DFT results

aluminum arsenide, Al vacancy paired with an O-for-As substitution, 0 charge state, C_3v configuration / PBEsol at r2SCAN's lattice (remark: the ground state's spin is unsure) / average O–Al bond length (3 bonds of the defect O, 64-site supercell, single k-point) 1.918 Å